Computed values

Crystal & Space group & System & Functional & Result \\
\hline
rhombohedral Ca4ZrN3 & R-3m & - & r2SCAN & volume per atom 19.5 Å^3/atom \\
tetragonal YMg4Nb3 & P4/mmm & spin-orbit: if heavy & r2SCAN & r2SCAN logarithmically averaged phonon energy ħω_log, with the spin-orbit coupling correction if any 14.7 meV; clean-limit λL (r2SCAN, SOC-corrected where applicable) 73 nm; clean-limit coherence length (r2SCAN, with any SOC correction) 185 nm; relative spread of the superconducting gap over the Fermi surface (r2SCAN, with any SOC correction) 95 %; r2SCAN λ⟨ω²⟩ with spin-orbit correction where applied 177 meV² \\